Calculated properties

1. Ag2ZrTeO6 in R-3: HSE smallest directional shear modulus 64.0 GPa, κ_min 1.352 W/m-K